Formula & System & Method & Result \\
\hline
[Al(C2H4NO2)2(H2O)2]+ in water & octahedral, singlet, ligand bound by 2 amine N and 2 carboxyl O; ligand, in any protonation state: glycinate & B3LYP-D4/C-PCM with no outer waters & O-H bond length of the most positive H 0.972 Å; zero-point energy 510.2 kJ/mol; coordination number of Al 6 \\
[BaCl(H2O)7]+ in water & distorted dodecahedral, singlet & B3LYP-D4/C-PCM with no outer waters & O-H bond length of the most positive H 0.970 Å; zero-point energy 426.6 kJ/mol; coordination number of Ba 8 \\
Hf(C2O4)(OH)4²⁻ (aq) & distorted octahedral, singlet, ligand bound by 2 carboxyl O; ligand, in any protonation state: oxalate & B3LYP-D4/C-PCM with no outer waters & O-H bond length of the most positive H 0.966 Å; zero-point energy 192.6 kJ/mol; coordination number of Hf 6 \\
[Fe(C2H3N3)2(H2O)4]3+ cation in aqueous media & octahedral, sextet, ligand bound by 2 ring N, protonated at ring N ×2; ligand, in any protonation state: 1,2,4-triazole & B3LYP-D4/C-PCM with no outer waters & O-H bond length of the most positive H 0.974 Å; zero-point energy 588.1 kJ/mol; coordination number of Fe 6 \\
Ir(OH)5(H2O)⁻ (aq) & octahedral, spin multiplicity 2 & B3LYP-D4/C-PCM with no outer waters & O-H bond length of the most positive H 0.974 Å; zero-point energy 241.7 kJ/mol; coordination number of Ir 6 \\
aqueous [Zn(C2H2O2S)(H2O)4] & octahedral, singlet, ligand bound by 1 carboxyl O and 1 thiol S; ligand, in any protonation state: thioglycolate & B3LYP-D4/C-PCM with no outer waters & O-H bond length of the most positive H 0.971 Å; zero-point energy 361.9 kJ/mol; coordination number of Zn 6 \\
[Fe(C3H4N2)(OH)(H2O)4]+ in water & octahedral, quintet, ligand bound by 1 ring N, protonated at ring N; ligand, in any protonation state: imidazole & B3LYP-D4/C-PCM with no outer waters & O-H bond length of the most positive H 0.971 Å; zero-point energy 475.2 kJ/mol; coordination number of Fe 6 \\
[VF2(H2O)4]+ in water & geometry: octahedral, multiplicity: 3 & B3LYP-D4/C-PCM with no outer waters & O-H bond length of the most positive H 0.972 Å; zero-point energy 269.7 kJ/mol; coordination number of V 6 \\